[DFT-PBEsol] Ge4SnSe3Te2 (R3m): frequency of the lowest Γ-point optical mode (negative values denote imaginary frequencies) = 41.34 cm⁻¹
[MACE-MPA-0 (machine-learned potential)] AgInGeSe₄ (I4̄), +1% uniaxial strain parallel to [001]: energy relative to the unstrained structure = 0.242 meV atom⁻¹, σ_uniaxial (tensile > 0) = 0.289 GPa
[HSE06+D3(BJ)] SbP₃O₄F₄ (P1): formation energy per atom = -1.92 eV per atom
[DFT-PBEsol] AuPd (I4₁/amd), lattice fixed to that of AuCu: frequency of the lowest Γ-point optical mode (negative values denote imaginary frequencies) = 132.9 cm⁻¹
[r2SCAN-L] Ge₄Se₃S (Pm) (remark: doubtful: it includes the strain energy of another functional's geometry): formation energy per atom = -0.24 eV per atom
[r2SCAN+rVV10] PbZnSSe (P6₃mc), under 3 GPa pressure (remark: without LO-TO splitting): highest-frequency Γ mode without LO–TO splitting = 279 cm⁻¹
[DFT-PBEsol] Ru2Cu2Zn3Cd (Fmmm), +2% biaxial strain in the (001) plane, other dimensions held (remark: without LO-TO splitting): highest-frequency Γ mode without LO–TO splitting = 268 cm⁻¹
[MS-B86bl] AuPdSb (F-43m): cell volume per atom = 21.0 Å³ per atom
[DFT (LDA)] Ca₂RhCuGa (Imm2), under 2 GPa pressure: mean density of states in a window of roughly ±0.2 eV centred on EF = 0.518 states/eV per atom
[DFT-r2SCAN] Ga₂InB₂P₅ (Cm): vL (polycrystal) = 6.860 km s⁻¹, vt (polycrystal) = 4.125 km s⁻¹, Debye temperature (elastic) = 524.5 K
[r2SCAN+D3(BJ)] Ti3S2Se4 (P3m1), -0.5% biaxial strain in the (0001) plane: length of lattice vector a = 3.471 angstrom, c-axis length = 17.90 angstrom, volumetric mass density = 4.654 g/cm3, ⟨dNN⟩ = 2.482 angstrom, distance from selenium to the closest atom in its first coordination shell = 2.531 angstrom, distance from Se to its farthest first-shell neighbor = 2.557 angstrom
[DFT-r2SCAN] Zn₂CdGe₃As₆ (C2): formation energy per atom = -0.16 eV per atom
[DFT-HSE06] Ba₂MgS₂Br₂ (I4/mmm), (100)-plane biaxial strain: +2%, cell clamped out of plane: calculated VBM–CBM gap = 3.36 eV
[DFT-r2SCAN] Ra₂ZnSO₆ (Fm3̄m) (remark: doubtful: two programs disagree under PBEsol; without LO-TO splitting): highest-frequency Γ mode without LO–TO splitting = 611 cm⁻¹
[DFT-HSE06] RuCu3Al4 (P4/mmm): cell volume per atom = 13.3 Å³ per atom
[SevenNet-0 (machine-learned potential)] Sc₆SiGeC₂ (Fm3̄m), +0.8% (001) biaxial strain (remark: without LO-TO splitting): highest-frequency Γ mode without LO–TO splitting = 591 cm⁻¹
[r2SCAN+D3(BJ)] InAl₃P₃As (Pmm2) (remark: without LO-TO splitting): highest-frequency Γ mode without LO–TO splitting = 455 cm⁻¹
[DFT-PBEsol] In₆P₃AsSb₂ (P3m1): formation energy per atom = -0.12 eV per atom
[DFT-PBEsol] Na₂H₂ClF₃ (Pm), (001)-plane biaxial strain: +4.5%, cell clamped out of plane: energy relative to the unstrained structure = 7.754 meV atom⁻¹, ⟨σ∥⟩ (tension positive) = 1.724 GPa
[DFT-PBEsol] InAl₇As₅Bi₃ (R3m) (remark: without LO-TO splitting): highest-frequency Γ mode without LO–TO splitting = 351 cm⁻¹
[SCAN] Nb₄InC₂P (P6̄m2): cell volume per atom = 14.8 Å³ per atom
[HISS] γ-CuTi-type TiAg, +1.6% uniaxial strain parallel to [110]: mean density of states in a window of roughly ±0.2 eV centred on EF = 0.292 states/eV per atom, mean magnitude of the group velocity on the Fermi surface = 4.478 10⁵ m/s, energy relative to the unstrained structure = 0.792 meV atom⁻¹, σ_uniaxial (tensile > 0) = 1.050 GPa
[SOGGA] NiAs-type IrSn (P63/mmc), +1% biaxial strain in the (11-20) plane: mean density of states in a window of roughly ±0.2 eV centred on EF = 0.383 states/eV per atom, mean magnitude of the group velocity on the Fermi surface = 7.954 10⁵ m/s, energy relative to the unstrained structure = 2.314 meV atom⁻¹, ⟨σ∥⟩ (tension positive) = 1.838 GPa
[rVV10] Ge₂SSeTe₂ (P3m1): cell volume per atom = 26.3 Å³ per atom
[DFT (LDA)] AgNi₂Ga (P4/mmm) (remark: doubtful): mean magnitude of the group velocity on the Fermi surface = 3.476 10⁵ m/s
[TPSS] PbSi₇C₂Ge₆ (Imm2): mean density of states in a window of roughly ±0.4 eV centred on EF = 0.216 states/eV per atom
[DFT-HSE06] Rb2GeSeTe (P21/m): calculated direct band gap = 1.744 eV
[optB88-vdW] Ba₂PCl (R3̄m) (remark: doubtful): reciprocal of the direction-averaged inverse hole effective mass = 1.334 m₀
[DFT-PBEsol] CaLaIr (I4mm): frequency of the lowest Γ-point optical mode (negative values denote imaginary frequencies) = 75.81 cm⁻¹, phonon-limited basal-plane resistivity at 300 K = 26.64 μΩ-cm, c-axis electron-phonon resistivity at 300 K = 83.63 μΩ-cm, electron-phonon interaction constant lambda = 0.266, electron mean free path at 300 K = 10.60 nm
[r2SCAN+D4] Hg₂Mg₃S₅ (R3m): reciprocal of the direction-averaged inverse hole effective mass = 0.456 m₀
[PET-OMat-S+D3(BJ) (machine-learned potential)] ScAgS2 (C2): bulk modulus = 77 GPa
[DD-RSH-CAM] Ba₂TlInBr₅Cl (P1), lattice fixed to that of Sr₂TlInBr₅Cl: calculated direct band gap = 5.054 eV